Calculated properties

| crystal | symmetry | case | theory | remark | largest on-site spin moment [μB] |
|---|---|---|---|---|---|
| tetragonal Mn2Ca2N | P4/mmm | +1% biaxial strain in the (001) plane | r2SCAN+rVV10 | doubtful: differences from other cells or methods may come from unequal k-meshes, smearings or other settings | 4.188 |